{"compound": "near-interfacial V_Si center in a Si₂N₂O-on-Si(001) stack", "system": "4-fold Si-coordinated site in Si, 5.0 Å away from interface 2, E_F = E_V(Si), μ from elemental Si", "method": "r2SCAN meta-GGA", "remark": "one site in one model; not checked against measurements", "defect formation energy in charge state 0 [eV]": 3.17}